{"formula": "hydroxylated α-Al2O3(0001), with 15.3 bridging OH per nm²", "case": "Ti atom (bonded to 4 I, and to 3 O of the surface) of intact adsorbed TiI4, coverage 0.73 per nm²", "xc": "r2SCAN on r2SCAN+rVV10 geometries", "Bader charge of Ti (ground state) [e]": 1.92}